ScAl (Pm-3m, cubic), Y dopant on an Al site by r²SCAN (remark: not checked against measurements) => solution energy (against bulk Y and bulk Al) 1.73 eV
rock-salt MgO, Ga dopant on a Mg site paired with interstitial H, charge +1, spin 1/2, about C4v symmetry, nucleus: O with 1 H at 1.03 Å and 5 Mg at 1.93 to 2.18 Å, 1.03 Å from the atom with the most spin by DD-PBE0 on HSE06 geometries (remark: this charge is never the stable one) => isotropic ¹⁷O hyperfine coupling a -175 MHz, axial ¹⁷O hyperfine coupling b (A∥ = a + 2b) -29.6 MHz, quadrupole coupling eQVzz/h of ¹⁷O -4.99 MHz, net spin on the atom (in its Voronoi cell) 0.162 electrons
Al(C2H5)3* on Al/Ir-terminated IrAl(110) precovered with 2.9 PF3/nm², cell cross-section 1.02 nm^2 by RPBE//rev-vdW-DF2 (remark: the same calculation in rev-vdW-DF2 missed its lab check on clean surfaces; a bond is so stretched that an adsorbate may be little more than its pieces; an adsorbed state may be short-lived; it may split as it lands) => adsorption energy (negative if bound) 0.92 eV, change in adsorption energy from the clean surface (positive if weaker) 1.50 eV
2H-MoSe2, interstitial K by DD-RSH-CAM => distance from the K atom to its nearest neighbour, Se (charge +1) 2.76 Å
HfN (Fm-3m, cubic), diffusion of interstitial Cr by PBEsol on r2SCAN geometries (remark: not checked against measurements) => migration barrier (in all three dimensions) 0.94 eV, solution energy at the highest saddle (against bulk Cr) 9.12 eV
As on Ga's site with added H near the interface of Al2O3 on cation-terminated In0.5Ga0.5As(001), distance into In0.5Ga0.5As from interface 1: 0.6 Å (upper cation-terminated (001) face of In0.5Ga0.5As, Al2O3 overlayer) by HISS (remark: one site in one model; a metastable level in HSE06; the passivant doesn't stay bonded at the defect; the same calculation in HSE06 missed its lab check) => transition level above valence band of In0.5Ga0.5As (+3/+2) 0.52 eV
amorphous GeS2, one N2 molecule, at one cell's bottleneck, centred 2.5 Å from the nearest atom of the undisturbed glass, closest contact N to S 2.93 Å by r2SCAN on r2SCAN+rVV10 geometries (remark: not checked against measurements; a learned potential made the glass) => barrier to permeation (highest point of the easiest path through the glass, relative to the free gas) 0.72 eV, barrier to diffusion (highest point of the easiest path through the glass, relative to the lowest site) 0.82 eV
a single Ni adatom on Rh(111) under 3% of biaxial tension by RPBE (remark: the same calculation in r2SCAN+rVV10 missed its lab check on metal adatoms) => adsorption energy from the free atom (negative if bound) -3.280 eV
pristine Ir(111) slab, band of the Si-H stretch of SiH2 bonded to three Ir (the higher in wavenumber of 2 such; one mode per cell) at the reacting site before the step SiH3* → SiH2* + H* (earlier: SiH4 dissociates at its bond to H), supercell cross-section 1.0 nm² by rev-vdW-DF2 (remark: one H had left the Si atom beforehand, which the equation doesn't show) => mean length of the stretching bonds 1.500 Å
rhombohedral LaAlO3 (R-3c), Ga on Al's site by HSE (remark: this charge state isn't settled) => distance from the Ga atom to its nearest neighbour, O (charge +2) 1.81 Å, displacement of the Ga atom from the lattice site (charge +2) 0.28 Å, distance from the Ga atom to its nearest neighbour, O (charge 0) 1.95 Å, displacement of the Ga atom from the lattice site (charge 0) 0.00 Å
wurtzite-structured ZnO(0001) thin film with cobalt (0001) top and bottom electrodes shorted together, 8 cation monolayers, hcp Co strained to match the film in-plane, atomically abrupt single-domain model by RPBE on r2SCAN+rVV10 geometries (remark: the same calculation in HSE06 missed its lab check; an electrode reconstructed; carriers spilled into the film in r2SCAN+rVV10, so barriers and fields reflect a pinned band edge, not the interface) => electron barrier (interface that the polarization points away from) -0.72 eV, electron barrier (interface that the polarization points toward) 0.10 eV, hole barrier (interface that the polarization points away from) 1.62 eV, hole barrier (interface that the polarization points toward) 0.81 eV
N dopant at the O site of amorphous Ga-Zn-O with cation ratio Ga:Zn = 5:1, avg. over sites by DD-PBE0 (remark: a learned potential made the glass; not checked against measurements, and a related check on crystals missed) => reaction energy of filling the O vacancy (negative if favourable) (from ½N2, charge 0 when empty and -1 when filled, Fermi level at the conduction band minimum) -1.22 eV
Si(110), with one H on each top Si atom, etch step (*Si)(*SiH)Si(OH)2 + H2O(g) → (*Si)Si(OH)3 + *SiH2 (H2O breaking the Si-Si chain bond; once the site has reacted with 1 H2O), 1.25 nm² cell by transition-state theory on HSE06-D3(BJ)//r2SCAN+rVV10 with a ωB97M-V cluster correction (remark: r2SCAN+rVV10 missed its lab check on barriers) => log10 of the rate of crossing the barrier in s⁻¹ (from the gas at 1 Torr, per free site, 25 °C) -20.0, log10 of the rate of crossing the barrier in s⁻¹ (from the gas at 1 Torr, per free site, 250 °C) -10.6, log10 of the rate of crossing the barrier in s⁻¹ (from the gas at 1 Torr, per free site, 600 °C) -5.5, log10 of the rate constant of crossing the barrier in s⁻¹ (from the adsorbed state, 25 °C) -16.2, log10 of the rate constant of crossing the barrier in s⁻¹ (from the adsorbed state, 250 °C) -4.2, log10 of the rate constant of crossing the barrier in s⁻¹ (from the adsorbed state, 600 °C) 2.2
hydroxylated monoclinic ZrO2(001) surface bearing 7.5 bridging OH/nm², after 3.7 OH/nm² were substituted by Cl, 1.07 nm^2 surface supercell by r2SCAN+rVV10 => highest occupied level of the slab's upper half (relative to vacuum) -7.55 eV, lowest unoccupied level of the slab's upper half (relative to vacuum) -3.56 eV
wurtzite ZnO (P63mc), N on O's site, neutral, 1 unpaired electron by r²SCAN => on-site force constant of N (softest direction) 12.0 eV/Å², on-site force constant of N (intermediate direction) 12.6 eV/Å², on-site force constant of N (stiffest direction) 13.2 eV/Å²
clean RuAl(110) surface, F atom (in FS; bonded to S) of reacted SF4 (split into FS (on Ru), F (on Al) and 2 × F (on Al and Ru)), surface coverage 1.00 nm⁻² by PBEsol ΔSCF on r2SCAN+rVV10 geometries (remark: not checked against measurements; other products may be lower) => core-level F 1s binding-energy shift (relative to F bonded to S in gaseous SF4, a mean over 4 such atoms, after adding the adsorbate-free surface's work function) -5.40 eV